DFT results

[PBEsol (partly with r2SCAN force constants) + T-matrix and Boltzmann transport] 4H-SiC, tellurium dopant on a carbon site, polytype 4H, cubic (k) C site, charge state +2, N_def = 1E20 cm^-3, direction-averaged, carrier scattering of phonons omitted (remark: the same calculation in r2SCAN missed its lab check on dopants that give free carriers; the defect's scattering is probably a little low; from a small supercell, whose images affect the defect strongly): κ_lat(200 K) = 188 W/mK, κ_lat(400 K) = 104 W/mK, κ_lat(600 K) = 76.0 W/mK
[ωB97M(2) with measured sublimation enthalpies and rev-vdW-DF2's formation energy of the solid] reaction TiCpCl3(g) + 5/2 [AlCl3]2(g) + 15/2 H2(g) → Al3Ti(s) + AlCp(g) + AlCl3(g) + 15 HCl(g) (remark: the same calculation in ωB97M-V missed its lab check): reaction enthalpy at 298 K = 19.21 eV
[LC-ωPBE-D3(BJ)/SMD//B3LYP-D4] hydrolytic Si–O bond scission by water alone in aqueous Si(OH)3-OZr(OH)3 (a molecular model of zirconium silicate), neat H₂O, 3 added explicit H₂O, associative route other than the lowest-lying one located (remark: this method missed its lab check; the metal has fewer neighbors than in many solids, so may react far more easily than its film; the metal may hold too few waters; forms with a further bridge, which can be much lower, were left out): overall free-energy barrier ΔG‡ (25 °C, largest climb from the reactants or any earlier minimum) = 81.8 kJ mol⁻¹
[r2SCAN+rVV10] polar Pca2₁ phase of HfO2 with 6.25 cat.% Y and compensating vacancies on 1.56% of O sites, biaxially strained (+2%) (001) film, one Hf30Y2O63 special quasi-random supercell, monodomain state, direction 1 the long axis and direction 3 the polar axis, with P measured from fluorite: piezoelectric tensor component e33 at fixed internal coordinates = 0.53 C/m², e33 − e33^(0), with e33^(0) the clamped-ion term = -2.49 C/m², elastic stiffness coefficient C33, clamped-ion contribution = 423 GPa
[DFT (r2SCAN)] O vacancy decorated with 2 H atoms near the amorphous Al2O3/amorphous InGaZnO4 interface, 2.5 Å into the a-InGaZnO4 from interface 2 (remark: one site in one model; a nearby site is lower; a lower state of another sort isn't counted; a lower structure may be missing; the passivant doesn't stay bonded at the defect; includes a wider rearrangement of the stack; an unsure charge correction; not checked against measurements): reaction energy of passivation with H2 as the atomic reservoir, EF at midgap of amorphous InGaZnO4 (negative if exothermic) = -2.64 eV
[B2GP-PLYP-D3(BJ)//ωB97X-D3(BJ)] gas-phase dissociative electron attachment e⁻ + MoCp(CO) → Mo(CO)⁻ + Cp (remark: not checked against measurements; a ground state's spin is unsure; spin-contaminated): thermochemical threshold at 0 K = 3.79 eV
[HSE06 ΔSCF on r2SCAN geometries] amorphous InGaZnO4 of low density (5.53 g/cm³), In atom (with a share of the trapped electrons; neighbours O at 2.14, 2.21, 2.23 and 2.29 Å; nearest metal Zn at 2.57 Å; 1.68 Å from the defect) at an O vacancy (charge 0; the missing O was bonded to 3 In and 1 Zn; nearest metals In at 1.7 Å, Zn at 2.0 Å, In at 2.5 Å, In at 2.9 Å and In at 2.9 Å) (remark: not checked against measurements; a learned potential made the glass): In 3d core-level binding energy shift relative to the In average in the defect-free film = -0.72 eV
[PBEsol on r2SCAN+rVV10 geometries] wurtzite-phase Al0.67Sc0.33N(0001) layer between two tungsten (110) contacts held at the same potential, bcc tungsten constrained to the film's in-plane cell, ordered alloy 8 cationic layers thick with minority cations along zigzag chains, one domain, sharp interfaces (remark: the same calculation in HSE06 missed its lab check): EC − EF at the interface that the polarisation points away from = 0.76 eV, n-type SBH (polarization into the interface) = 1.23 eV, hole Schottky barrier height with polarization pointing away from the interface = 2.10 eV, hole SBH at the interface on the head side of the polarization vector = 1.63 eV